Simulation summary

Crystal; Symmetry; Case; Functional; Remark; Result
PbCl2; -; slab cut parallel to the (001) plane, thickness ≈ 9 Å; HSE06@PBE; -; ionization potential 7.46 eV
MgTaRuIr; F-43m; (110) surface, 19.8 Å film; r2SCAN; -; specific surface energy 2.68 J/m2
YGa6; P4/nbm; -; LDA; -; near-Fermi-level density of states (DOS, window half-width ≈ 0.4 eV) 0.171 states/eV per atom
Si2CGe; Fmm2, No. 42; (100) surface plane, slab thickness = 7.0 Å; LDA; -; theoretical E_g (direct) 0.705 eV
Sr3Cu2Ge3; Cmcm, No. 63; neutral vacancy on the strontium sublattice (VSr) (9-fold site), calculated in a cell of 32 atoms; optB88-vdW; -; near-Fermi-level density of states (DOS, window half-width ≈ 0.4 eV) 0.505 states/eV per atom
ScSiSe3; R-3, No. 148; ultrathin sheet, layer number N = 1; r2SCAN; doubtful: it includes the strain energy of another functional's geometry; E_form -1.21 eV atom⁻¹
akimotoite (MgSiO3); R-3; Hf substituting for Mg, 1 in 14; PBEsol; doubtful: differences from other cells or methods may come from unequal k-meshes, smearings or other settings; highest spin magnetic moment among all atomic sites 0.729 μ_B
Mg3YCu3; P6_3/m, No. 176; (0001) surface plane, slab thickness = 6.5 Å; HSE06; doubtful: it includes the strain energy of another functional's geometry; specific surface energy 1.02 J/m2
MgB4; Pnma; (001) surface, 14.8 Å film; TPSS; -; theoretical E_g 0.00 eV
Hf3ZrS6Se2; P3m1; neutral Hf vacancy (site 2 of 3), 48-atom cell, from the pure elements; SevenNet-l3i5+D3(BJ) (machine-learned potential); -; E_f 7.35 eV
In4Ga2As3Sb3; Pm; neutral As vacancy (site 3 of 3), 24-atom cell; GAM; -; near-Fermi-level density of states (DOS, window half-width ≈ 0.4 eV) 0.171 states/eV per atom
CdZnSiGeAs4; I-4; -; PBEsol; -; "c33 94.51 GPa; c44 46.91 GPa; max. Γ phonon freq. (computed cell) 370.4 cm⁻¹; enthalpy of mixing ΔH_mix from the I-4 end members CdZnSi2As4 and CdZnGe2As4 1.873 meV/atom; ν_H 0.276; longitudinal sound speed in the polycrystalline material 4.686 km s⁻¹"
RhCo2; P4/nmm, No. 129; (101) surface plane, slab thickness = 10.0 Å; r2SCAN; doubtful: it includes the strain energy of another functional's geometry; specific surface energy 2.36 J/m2
MgScIr4Ga2; P4/mmm; neutral Ga-on-Mg antisite, 32-atom cell; LDA; -; near-Fermi-level density of states (DOS, window half-width ≈ 0.4 eV) 0.175 states/eV per atom
HfWTi2O8; Cmmm, No. 65; -; SevenNet-l3i5 (machine-learned potential); -; frequency of the lowest Γ-point optical mode (negative values denote imaginary frequencies) -271.4 cm⁻¹
φ-AgIn2; I4/mcm; Sr substituting for In, 1 in 16; r2SCAN; -; ΔE_sub -1.37 eV